crystal & space group & case & functional & remark & result & experiment \\
\hline
MgY2ScAs & P4/mmm & - & r2SCAN & - & enthalpy of formation -0.51 eV/atom & - \\
Li4NI & P4/nmm & - & rVV10 & - & lowest q = 0 optical phonon frequency ν_opt (minus sign if imaginary) -199.6 cm⁻¹ & - \\
Ca4Ag3AuAs4 & Imm2 & - & r2SCAN & - & enthalpy of formation -0.90 eV/atom & - \\
InSiS3 & C2/m & - & MACE-MPA-0+D3(BJ) (machine-learned potential) & - & enthalpy of formation -0.65 eV/atom & - \\
chalcopyrite AgAlS2 & I-42d & -2% uniaxial strain along [001] & PBEsol & without LO-TO splitting & highest optical phonon frequency at Γ 437 cm⁻¹ & - \\
PbSnS2 & R3m & - & LDA & - & lowest q = 0 optical phonon frequency ν_opt (minus sign if imaginary) 53.54 cm⁻¹ & - \\
LaCoCd5 & P4/mmm & - & r2SCAN & doubtful: the run may have ended in a false, metastable or unconverged electronic or spin state & density of states N(E) averaged over approximately EF ± 0.2 eV 0.725 states/eV per atom; spin polarization near the Fermi level -7.66 %; maximum spin magnetic moment on a single atom 1.862 μ_B & - \\
CuAl2-type Ta2Ni & I4/mcm & +1.5% biaxial strain in the (001) plane & HSE06 & - & calculated band gap 0.00 eV & unstrained Ta2Ni (C16, I4/mcm): band gap = 0 eV (a metal, no gap) \\